LaMoN3 [Ama2] was studied in DD-RSH-CAM with spin-orbit coupling, where its calculated electronic band gap equals 2.60 eV. Zn2ScGaS5 [R3m] was studied in HSE06, where its calculated Eg (direct) equals 0.61 eV and its calculated fundamental gap including spin–orbit effects equals 0.58 eV. MgGaIrO5 [P-1] was studied in r2SCAN, where its formation energy from the elements equals -1.66 eV/atom. Within r²SCAN+D4, La4SbO4I [Cmmm] is found to have a cell volume per atom of 22.6 A^3/atom. SrLa2MnO6 [Cmcm] was studied in r²SCAN+U, where its formation energy from the elements equals -3.11 eV/atom. Ca2AgAuAs2 [Pmmn] was studied in r2SCAN, where its K0 equals 64 GPa. La3NbS5 [P21/m] was studied in r²SCAN+rVV10, where its net magnetization equals 0.00 μ_B/atom. Cs7Sn7SbSe12 [R3] was studied in rev-vdW-DF2, where its ρ equals 4.61 g/cm³ and its energy relative to competing phases equals 93 meV/atom. Within r2SCAN, CuIn3Si2 [P1] is found to have a ρ of 5.86 g/cm³, an energy relative to competing phases of 58 meV/atom, a cohesive energy of the solid of 3.39 eV/atom and a D(EF) of 0.28 per eV per atom. Within r²SCAN+U, FeMoF6(001) [C2/m] (remark: may be polar) is found to have a surface energy of 0.62 J m-2. Co2FeRuS5 [C2/m] was studied in r²SCAN+rVV10, where its maximum local moment m_max equals 2.65 μB, its magnetization equals 0.00 T and its magnitude of the spin polarization at the Fermi level equals 0.00 %. Within r2SCAN, Ti2Ru2Si [P-3m1] is found to have a formation energy from the elements of -0.85 eV/atom.